DFT results

Crystal & Space group & Case & Theory & Remark & Result \\
\hline
bare ruthenium(0001) & - & reaction Ru(tmm)(CO)3 → C7H5O3Ru* + H* (by C-H scission; Ru(tmm)(CO)3 = tricarbonyl(trimethylenemethane)ruthenium) at a full inhibitor layer of iodoethane (bound by EtI → C2H4* + I* + ½ H2; 2.5 per nm²), A = 1.57 nm², P = 10 Pa & transition-state theory on rev-vdW-DF2//r2SCAN+rVV10 & not checked against measurements; an unconfirmed saddle; assumes that the H is carried off; with estimated vibrations & log10(r_net / s⁻¹) per site at 150 °C, competing reactions neglected -9.9; log10(r_net / s⁻¹) per site at 250 °C, competing reactions neglected -8.3; log10(r_net / s⁻¹) per site at 350 °C, competing reactions neglected -7.1 \\
V_O defect in the interface region of a-HfO2 on a-InGaZnO4 & - & 6.7 Å into the amorphous InGaZnO4 from interface 2, total charge 0, reaction: the O vacancy + H2 → 2 H on its cations & HISS & one path at one site in one model; may include a change elsewhere in the stack; the reactants have a lower arrangement; not checked against measurements & barrier for the forward reaction 0.72 eV \\
4H-SiC & P63mc & vanadium (V, which isn't a vacancy) on Si's site next to interstitial H, 4H polytype, charge 0, Cs symmetry, local vibrational mode: the 2nd highest of 3, a bend or wag of H across its bond to C & r2SCAN meta-GGA & - & proportion of the vibrational mode's kinetic energy localised on the hydrogen of the defect 0.89; kinetic energy distribution (KED) fraction for one carbon atom 1.11 Å from the defect's hydrogen 0.09; angle between the c axis and the displacement of the defect H atom 65 ° \\
a-InGaZnO4 (cooling rate 3 K/ps) & - & In atom (bonded to 6 O; 3.57 Å from the defect) at interstitial H (charge -1; as H on metal; nearest metals Zn at 1.6 Å, Ga at 2.0 Å, Zn at 2.2 Å, Zn at 2.8 Å and Ga at 2.9 Å) & r2SCAN meta-GGA & such values missed their lab check, which had only other elements; a learned potential made the glass; usually not the lowest form at this charge & quadrupole coupling constant C_Q of ¹¹⁵In 180 MHz; electric-field-gradient (EFG) asymmetry η 0.43 \\
the reaction CH2C(C)O* → CHC(C)O* + H* on Mo(321) & - & - & harmonic transition-state theory on r2SCAN+rVV10//rev-vdW-DF2 & the same calculation in rev-vdW-DF2 missed its lab check on barriers & base-10 logarithm of the forward reaction rate constant in s⁻¹ at 200 °C 8.9; base-10 logarithm of the forward reaction rate constant in s⁻¹ at 300 °C 9.6; base-10 logarithm of the forward reaction rate constant in s⁻¹ at 400 °C 10.1; log10 of the reverse rate constant in s⁻¹ at 300 °C, per site at unit coverages 3.7 \\
SiO2(101) (α-cristobalite, single SiOH: 4.9 nm⁻²) & - & surface O atom (bonded to Si, and to Si of the adsorbate; 0.3 Å below the adsorbate-free surface's top heavy atom) beside the adsorbed product of the step O-SiH3* + O3 → O-SiH2(OOOH)* (earlier: SiH3(NiPr2) binds at O-H and loses NiPr2 as HNiPr2), θ = 0.61 nm⁻² & HSE06 ΔSCF on r2SCAN+rVV10 geometries & its lab check passed, but had no case like this; the product may have lower forms & O 1s core-level binding energy (CLBE, from the surface's pre-adsorption vacuum level, aligned to one measured peak) 538.04 eV; O 1s relative binding energy (substrate line set to zero) 0.09 eV \\
initially bare TiN(100), after adsorbing 8.4 H per nm² & - & 0.71 nm² cell & r2SCAN+rVV10 & a rebuilt layer, which a real surface needn't reach; from a provisional projection & ICOHP_avg,before of retained Ti–N back bonds for surface Ti that ends up bonded to 1 added H -3.38 eV; mean ICOHP of remaining titanium–nitrogen back bonds after the modification at surface Ti attached to 1 added H -3.54 eV \\
a-Si3N4 surface bearing 4.3 NH2 groups and 4.3 NH groups per nm² & - & reaction Mo(CO)6 → MoC6O6(NH2)* (in which the surface's Si-N bond parts, with what it took from the surface in brackets) at a full inhibitor layer of butyltrihydroxysilane (bound by Si(nBu)(OH)3 + NH2* → SiC4H11O3* + NH3; 3.4 per nm²), less one molecule per cell,, A = 1.16 nm², P = 10 Pa & transition-state theory on optB88-vdW//r2SCAN+rVV10 & not checked against measurements; its edge-sharing tetrahedra may be unusually reactive; one patch of a glass that a learned potential made; the reference layer relaxed to a lower form; the slab has a lower form; with estimated vibrations & decadic logarithm of the rate coefficient in s⁻¹ for reaction out of the adsorbed state at 250 °C -9.1 \\
reaction C5F10O(g) + e⁻ → (CF3)2CFCO(g) + CF3⁻(g) & - & parent molecule: perfluoro(3-methyl-2-butanone) & B2GP-PLYP-D3(BJ)//ωB97X-D3(BJ) & not checked against measurements & thermochemical reaction threshold ΔE(0 K) 1.66 eV \\
amorphous 5:1:6 indium-gallium-zinc oxide & - & O atom (neighbours Zn at 2.00 Å (which has 5 O), Zn at 2.00 Å (4 O), Zn at 2.07 Å (4 O), In at 2.12 Å (3 O); 4.07 Å from the defect) at an O vacancy holding one H (charge 0; as H on metal; the missing O was bonded to 2 In and 2 Zn; nearest metals Zn at 1.9 Å, Zn at 2.1 Å, In at 2.1 Å, In at 2.3 Å and In at 3.7 Å) & r2SCAN meta-GGA & a learned potential made the glass; this form is never the stable one in HSE06 & s-channel spin population in the atom's projector augmented-wave sphere 0.002 electrons; p component of the local spin magnetization in the PAW sphere 0.070 electrons \\
vapor-phase abstraction reaction of GeCl2 with hydrogen atoms producing GeCl and HCl & - & - & ωB97X-D3(BJ) & - & entropy of activation at 298 K with respect to the free reactants (doublet channel, 1 bar standard state) -89.3 J/(mol K); vibrational zero-point component of Δ‡H on the doublet PES referenced to the separated reactants 9.7 kJ/mol \\
gaseous MoSCl3 & - & name: trichlorosulfidomolybdenum & B2GP-PLYP-D3(BJ)//ωB97X-D3(BJ) & not checked against measurements; spin-contaminated & vertical detachment energy of the anion 3.25 eV \\
Au-Al compound AuAl2 & Fm-3m & O interstitial migration & PBEsol on rescaled r2SCAN geometries & not checked against measurements & Em (3D diffusion, without ZPE) 0.15 eV; 3D diffusion barrier with r2SCAN zero-point correction 0.13 eV \\
reaction AlCpI2* → AlI2* + (Cp)* on Al/Ir-terminated IrAl(110) & - & - & harmonic transition-state theory on r2SCAN+rVV10//rev-vdW-DF2 & the same calculation in rev-vdW-DF2 missed its lab check on barriers; further bonds break past the saddle & base-10 logarithm of the forward reaction rate constant in s⁻¹ at 200 °C 4.1; base-10 logarithm of the forward reaction rate constant in s⁻¹ at 300 °C 5.7; base-10 logarithm of the forward reaction rate constant in s⁻¹ at 400 °C 6.9; log10 of the reverse rate constant in s⁻¹ at 300 °C, per site at unit coverages 8.4; log10 γ at 300 °C, γ = reaction probability per gas-surface collision 0.0 \\
sinoite (Si2ON2) & - & H_i, each chemical potential set to the energy per atom of the pure element & rev-vdW-DF2 with HSE06 band edges & a lower state may be missing; not checked against measurements & defect formation energy at mid-gap 1.40 eV; favoured charge state with the Fermi energy at the middle of the band gap 1 e \\
bare NiAl(110) & - & O atom (bonded to H and C, and to Al of the surface) of intact adsorbed EtOH, coverage 1.08 per nm² & r2SCAN ΔSCF on r2SCAN+rVV10 geometries & its lab check passed, but had no case like this & O 1s binding energy (referenced to the Fermi level, calibrated to one measured line) 533.90 eV \\
bare platinum(111) & - & inhibitor layer of (dimethylamino)trimethylsilane (bound by SiMe3(NMe2) → SiC5H14N* + ½ H2), 1.67 nm² supercell, coverage of 0.6 molecules/nm² & r2SCAN+rVV10 & - & vdW surface coverage fraction 0.26; diameter of the widest gap between adsorbed molecules 8.7 Å; mean thickness of the molecular layer, from the surface to each molecule's top atom 5.5 Å \\
gas-phase reaction Hf(NMe2)3(OMe) → Hf(NMe2)3 + OMe & - & - & a collision-limit estimate on ωB97M(2)//PBE0-D3(BJ) & not checked against measurements & log10 of the upper limit to the high-pressure-limit rate constant (s⁻¹) at 200 °C -37.5; log10 of the upper limit to the high-pressure-limit rate constant (s⁻¹) at 300 °C -27.7; log10 of the upper limit to the high-pressure-limit rate constant (s⁻¹) at 400 °C -20.8 \\
reactant complex of the gas-phase reaction HfCpCl3 + cyclo[NHSiH2NHSiH2] → Hf(NHSiH2NHSiH2(cyclo[CHCHCHCHCH]))Cl3 & - & singlet; second reactant: a molecular model of a silazane ring of two Si; surface modeled: silicon nitride & ωB97X-D3(BJ) & - & Hf–C separation for the bond that undergoes scission in the reaction 2.46 Å; MBO(Hf–C) for the bond broken during the reaction 1.88; Si–N separation for the bond that undergoes scission in the reaction 1.79 Å; MBO(Si–N) for the bond broken during the reaction 0.88; d(Hf–N) for the bond formed by the reaction 2.32 Å; Hf-N MBO (bond formed on reaction) 0.45 \\
amorphous ZrO2 & - & reaction Zr-O + NH3 → Zr-NH2 + H-O of one molecule with one Zr-O bond, at one 2.02 Å bond picked as typical, with the attacked Zr bonded to 7 O, and the leaving O to 3 Zr at angles of 107° and 145° to the bond, with the molecule beside it, before it reacts & r2SCAN+rVV10 & a learned potential made the glass; other bonds change too & Bader charge on Zr at the site of attack 2.66 e; atoms-in-molecules (AIM) net charge of the leaving oxygen -1.30 e; QTAIM charge of the molecule's N atom -1.48 e; QTAIM charge of the transferred H atom 0.48 e \\
Al–Sb bond cleavage in Al(OH)2(H2O)-SbH2 (a cluster model of AlSb) by HCl in aqueous solution & - & reactants plus 3 explicit H2O, preformed etchant complex conc. 1 M, incoming group attaches to the metal first & LC-ωPBE-D3(BJ)/SMD//B3LYP-D4 & this method missed its lab check; the metal has fewer neighbors than in many solids, so may react far more easily than its film; the metal may hold too few waters; ωB97M-V's barriers on metals are below measured ones & overall free-energy barrier ΔG‡ (25 °C, largest climb from the reactants or any earlier minimum) 42.1 kJ/mol; log10 of the per-bond transition state theory rate in s⁻¹ at 25 °C with 1 M preformed etchant complex 5.4 \\
wurtzite CdSe & P63mc & W_Cd, each chemical potential set to the energy per atom of the pure element & r2SCAN+rVV10 with HSE06 band edges & not checked against measurements & defect formation energy at mid-gap 3.02 eV; favoured charge state with the Fermi energy at the middle of the band gap 2 e \\
amorphous 4:2:3 indium-gallium-zinc oxide & - & In atom (bonded to 5 O and 1 H; to 5 O without the defect; 2.39 Å from the defect) at interstitial H (charge -1; as H on metal; nearest metals Zn at 1.7 Å, Zn at 1.8 Å, In at 2.4 Å, In at 3.2 Å and Ga at 3.2 Å) & r2SCAN meta-GGA & not checked against measurements; a learned potential made the glass; usually not the lowest form at this charge; includes a lasting rearrangement of the glass; without the cell's charged background, about 0.2 eV higher per unit of positive charge; with the core hole its sign may differ & initial-state In 1s core-level binding energy shift relative to the In average in the defect-free film 0.03 eV; initial-state contribution to the In 1s binding energy shift, referenced to the same atom with no defect present -0.37 eV \\
Al2Y & Fd-3m & r2SCAN structure & DFT (PBEsol) & - & mean Fermi velocity vF 4.41 ×10⁵ m/s \\
the gas-phase dissociative ionization e⁻ + HfF(NMe2) → Hf(NMe2) + F⁺ + 2 e⁻ & - & - & ωB97M-V//ωB97X-D3(BJ) & not checked against measurements & thermochemical reaction threshold ΔE(0 K) 24.25 eV \\
gaseous CuCl(PMe3) & - & name: chloro(trimethylphosphine)copper & ωB97X-D3(BJ) & - & charge on the Cu atom from Hirshfeld population analysis (HPA) 0.21 e; charge on the Cl atom from Hirshfeld population analysis (HPA) -0.48 e; Hirshfeld charge on the trimethylphosphine ligand 0.27 e \\
wurtzite AlN with Hf on 6.25% of the cation sites and compensating vacancies on 2.08% of the cation sites & - & (0001) film at +2% biaxial strain, one quasi-random Al44Hf3N48 cell, single domain & DFT (PBEsol) & not checked against measurements & elastic stiffness C11 315 GPa; elastic stiffness C12 112 GPa; elastic stiffness C13 107 GPa; elastic stiffness C33 237 GPa; elastic stiffness C44 110 GPa \\
peroxide state of self-trapped holes (charge +2) in amorphous In-Ga oxide with cation ratio In:Ga = 1:1 & - & in the few-Å vicinity of a VBM O atom, initially threefold coordinated (Ga 1.91 Å, In 2.04 Å, In 2.13 Å), electron chemical potential at the CBM, w.r.t. the pristine film & DD-PBE0 & a learned potential made the glass; not checked against measurements, and a related check on crystals missed; one site in one model & E^f (q = +2) 4.71 eV \\
wurtzite GaN & - & (H_i–v_N) defect complex, spin-polarized, total moment 0 μB at charge state +2 and 1 μB at charge state +1 & HISS & one charge is never the lowest (negative U); one vibration describes it poorly; from an extrapolated curve; such values missed their lab check & electron–phonon coupling strength (Huang–Rhys factor) in charge state +1, from the geometry of charge state +2 23 \\
gas-phase formation of HfClF3 and AlCl2F from HfF4 and AlCl3 via ligand exchange & - & - & ωB97X-D3(BJ) & - & S(products) − S(reactants) at 298 K and 1 bar 20.1 J/(mol K); ΔZPVE from reactants to products 0.5 kJ/mol \\
Cu-Al compound CuAl & C2/m & v_Cu, 4i Wyckoff site of Cu, closest atom Al at a distance of 2.49 Å, unit cell with β = 125° & PBEsol + dilute-defect thermodynamics & not checked against measurements & effective energy of formation of the defect at low temperature, stoichiometric crystal 0.42 eV \\
zinc-blende BP & - & N_P, each chemical potential set to the energy per atom of the pure element & HSE06 hybrid DFT & not checked against measurements & defect formation energy at mid-gap 1.65 eV; favoured charge state with the Fermi energy at the middle of the band gap 0.00 e; formation energy E_f of the defect with charge 0 for a Fermi level at the top of the valence band 1.65 eV \\